BaMg2Sb2 (P-3m1, #164), -0.8% biaxial strain in the (0001) plane | PET-OMAD-S+D3(BJ) (machine-learned potential) | strain energy per atom: 0.938 meV atom⁻¹ | average in-plane stress (tensile positive): -0.639 GPa